First-principles data

crystal  space group  case  functional  remark  result
Pb3SnS2Se2  Pmm2, no. 25  -  HSEsol  -  calculated E_gap 0.29 eV
L1₂-ordered Pt3Ag  -  -0.5% uniaxial strain along [110]  r²SCAN  -  ρ_calc 18.39 g/cm^3; mean nearest-neighbour distance 2.795 Å; shortest Ag–neighbor distance in the first coordination shell 2.795 Å; largest Ag–ligand distance in the first coordination shell 2.810 Å; mean transverse strain ε_trans 0.182 %
Cu5Al2  I4/mmm  at 2.5 GPa  r²SCAN  -  lattice parameter a 2.968 Å; lattice constant c 19.09 Å; ρ_calc 7.338 g/cm^3; mean nearest-neighbour distance 2.496 Å; average distance from the Cu site to its 14 nearest neighbors 2.666 Å
PtNi2Si  I-4m2, no. 119  on the lattice of PtNi2Ga  LDA  -  total magnetic moment per atom 0.00 Bohr magnetons per atom
V2ZrTaW4Si4  Amm2, no. 38  -  r²SCAN  -  ρ_calc 11.40 g/cm^3; mean nearest-neighbour distance 2.536 Å; lattice parameter a 8.544 Å; cell parameter along the b axis 4.980 Å; lattice constant c 8.368 Å; average distance from the V site to its 15 nearest neighbors 2.938 Å
Hf4Fe4Cu2Rh2AlIn3  Fmm2  -  PET-OMat-S (machine-learned potential)  not the ground state  volume 15.6 Å³/atom
LaY3Si4  Amm2  Amm2 order with 50% unlike pairs  HSE  -  density of states within about 0.4 eV of the Fermi energy 0.530 states/eV per atom
Cd5SnSTeSe4  Cm, no. 8  on the lattice of Pb5SnSTeSe4  HSE  -  calculated E_gap 1.41 eV